DFT results

monoclinic Ag<sub>3</sub>Ca<sub>2</sub>Ga<sub>3</sub> (space group Pm, #6) was studied in GGA-PBEsol, where its density of states within about 0.2 eV of the Fermi energy equals 0.474 states/eV per atom.

monoclinic C<sub>8</sub>Si<sub>7</sub>Sn (space group Cm, #8) was studied in r²SCAN, where its theoretical band gap equals 1.97 eV.

Within GGA-PBEsol, monoclinic GeHfO<sub>8</sub>Ti<sub>2</sub> (space group P2, #3) (ε<sub>biax</sub> = +2.4% in the (001) plane) is found to have an energy relative to the unstrained structure of 11.74 meV atom⁻¹ and an average in-plane stress (tensile positive) of 6.708 GPa.

Within PBE+D2, tetragonal O<sub>2</sub>SnZn (space group P4mm, #99) (under an applied pressure of 1.5 GPa) (remark: doubtful) is found to have a m<sub>h</sub>* (harmonic average over directions) of 0.760 m_0.

Within GGA-PBEsol, TiWN2 (space group P4/mmm) is found to have a density of states within about 0.2 eV of the Fermi energy of 0.547 states/eV per atom and a ⟨v<sub>F</sub>⟩ of 6.511 10⁵ m/s.

Within DFT-LDA, tetragonal CoNi<sub>3</sub> (space group I4/mmm, #139) (uniaxial strain ε = +3% along [001]) is found to have a theoretical band gap of 0.00 eV.

trigonal AlIn<sub>2</sub>P<sub>3</sub> (space group P3m1, #156) was studied in HSEsol, where its theoretical band gap equals 1.93 eV.

Within r²SCAN, orthorhombic O<sub>5</sub>TiW (space group Pmm2, #25) (uniaxial strain ε = +1.6% along [010]) is found to have a first-shell Ti bond distance (max.) of 1.813 angstrom and an average lateral strain of -0.350 %.

w-boron nitride (ε<sub>biax</sub> = +1.5% in the (0001) plane) was studied in PET-OMAD-S (machine-learned potential), where its lowest q = 0 optical phonon frequency ν<sub>opt</sub> (minus sign if imaginary) equals 435.1 cm-1.

Within GGA-PBEsol, Mn2NiZn (space group P4/mmm) (+1% uniaxial strain along [100]) is found to have a mean atomic volume of 12.3 Å^3/atom.

Within RPBE, orthorhombic FeMnNiPd (space group Pmm2, #25) is found to have a theoretical band gap of 0.00 eV.

Within rev-vdW-DF2, GeBi4Te7 (space group P-3m1) (+2.4% uniaxial strain along [11-20]) is found to have an average lateral strain of -0.772 %.